Calculated properties

Ni4CuAgAl6 [C2/m] by DFT-PBEsol -> DOS near EF (about ±0.4 eV) 0.291 states/eV per atom, GH 63.24 GPa, E_VRH 167.0 GPa, ν (Hill average) 0.320, speed of sound (longitudinal, polycrystalline) 6.188 km s⁻¹, speed of sound (shear waves, polycrystal) 3.182 km s⁻¹
orthorhombic Ru2YGeSi [Fmm2] by DFT (r2SCAN) -> DOS near EF (about ±0.4 eV) 0.464 states/eV per atom
monoclinic AuNb2Ta2 [C2/m] by vdW-DF3-opt2 -> DOS near EF (about ±0.4 eV) 0.930 states/eV per atom, Ta4Au–Nb4Au mixing energy (I4/m endmembers as reference) -2.259 meV/atom
Ag10InSn [C2/m], +3% biaxial strain in the (001) plane, other dimensions held by TM -> DOS near EF (about ±0.4 eV) 0.285 states/eV per atom
trigonal Mo2WO8 [P-3m1], +1.5% biaxial strain in the (0001) plane by vdW-DF-cx (remark: doubtful: it relaxed to a cell whose proportions differ from the given one's by over 8%) -> DOS near EF (about ±0.4 eV) 0.319 states/eV per atom, ΔE vs. the undeformed cell 2.134 meV/atom, direction-averaged in-plane stress σip (positive for tension) 1.504 GPa
monoclinic In4Hg4Sr3Ba [Pm], on the lattice of BaSr3Zn4In4 by hybrid DFT (HSE06) -> DOS near EF (about ±0.4 eV) 0.396 states/eV per atom
monoclinic Sc6AsPS4 [C2/m] by hybrid DFT (HSE06) -> DOS near EF (about ±0.4 eV) 0.357 states/eV per atom
Ni6Ga4AlSn [I4/mmm] by DFT (r2SCAN) -> DOS near EF (about ±0.4 eV) 0.367 states/eV per atom